one NO molecule on free-standing monolayer h-BN with a ten-atom, two-ring pore whose 8 edge atoms are each terminated by one H, the relaxed defect's two sides differ, and one is called the upper, in its physisorption well on the upper side on the way in
functional: r2SCAN+rVV10
height of its centre of mass above the sheet's mid-plane: 1.90 Å
centre-of-mass distance from the centre of the defect measured parallel to the sheet: 0.19 Å
angle between the line from the molecule's N to its O and the normal that points away from the sheet: 73 degrees
atoms-in-molecules (AIM) net charge of the molecule: -0.01 e
nearest N–H distance (N in the molecule, H in the sheet): 2.55 Å
nearest O–H distance (O in the molecule, H in the sheet): 2.82 Å